a free-standing (101) film of 6 cation layers cut from anatase (I41/amd) TiO2, bare by r2SCAN on r2SCAN+rVV10 geometries (remark: not checked against measurements; these methods wrongly put other TiO2 phases below rutile) → relative energy with respect to the bulk rutile phase (P42/mnm) 94.4 meV per cation, bulk energy difference ΔE (parent crystal minus P42/mnm rutile) -42.5 meV per cation